Computed values

## Na3MgSbO5 (C2/m, monoclinic), element: Na
r2SCAN results
binding energy of the most weakly bound Na atom: 4.21 eV
extraction voltage of the most weakly bound Na atom: 4.21 V
V(pristine) − V(with one vacancy) for the most weakly bound Na atom: -4.2 Å3
change in net cell magnetisation due to a single neutral Na vacancy: 1 μ_B

## BaPdTe2 (Cmcm, orthorhombic)
r2SCAN+rVV10 results
V/N: 34 Å^3/atom